Computed values

We ran r2SCAN meta-GGA on Ti3Ta3Si4 (space group Amm2) and found that its B_0 is 189 GPa.
When tetragonal FeNiP (space group P4/nmm, tetragonal) is calculated with r2SCAN meta-GGA, the unscreened Drude plasma energy is 1.89 eV, the smallest eigenvalue of the unscreened plasma frequency tensor is 1.83 eV, the lowest plasmon frequency is 20.74 eV, the −Re(ε)/Im(ε) at a wavelength of 633 nm is 0.06, the solar absorptance at zero transmittance is 43 % and the daylight transmittance of a 10 nm film is 23 %.
We ran r2SCAN meta-GGA on tetragonal W5RuIr4 (space group P4/mmm, tetragonal) and found that its B_0 is 354 GPa.
We ran r2SCAN+rVV10 on trigonal KLiTeCl6 (space group P312, trigonal) and found that its energy above the ground-state hull is 26 meV/atom, its cohesive energy is 2.87 eV atom⁻¹, its D_calc is 2.54 g/cc and its ΔH_f (incl. SOC) is -1.424 eV atom⁻¹.